Simulation summary

## wurtzite GaN, manganese–nitrogen complex (Mn_Ga–Nᵢ), charge 0, spin 5/2, about C1 symmetry, nucleus: Ga with 4 N at 1.92 to 1.96 Å, 3.13 Å from the atom with the most spin
r2SCAN on HSE06 geometries results
remark: a state with opposed spins is lower; not HSE06's ground state
net spin within the atom's Voronoi cell: 0.010 electrons

## quartz (O₂Si) (space group P3₂21), carbon–lithium complex (C_Si–Liᵢ), charge 0, spin 1/2, about C1 symmetry, nucleus: C with 3 O at 1.32 to 1.40 Å, part of the defect and with the most spin
r2SCAN on HSE06 geometries results
net spin within the atom's Voronoi cell: 0.677 electrons

## ordered Hf₀.₅Zr₀.₅O₂ (space group Pc), scandium–titanium complex (Sc_Hf–Ti_Hf), polar orthorhombic phase, Hf and Zr in alternate (001) planes, charge 0, spin 1/2, about C1 symmetry, nucleus: Ti with 7 O at 1.86 to 2.34 Å, part of the defect, 2.16 Å from the atom with the most spin
DD-PBE0 on HSE06 geometries results
remark: a lower, rearranged state exists
net spin within the atom's Voronoi cell: -0.031 electrons

## hafnon (HfO₄Si), lanthanum–phosphorus complex (La_Hf–P_Si), charge +1, spin 1/2, about C2v symmetry, nucleus: La with 8 O at 2.29 to 2.49 Å, part of the defect, 2.43 Å from the atom with the most spin
PBEsol on HSE06 geometries results
remark: not a gapped ground state in this method
net spin within the atom's Voronoi cell: 0.019 electrons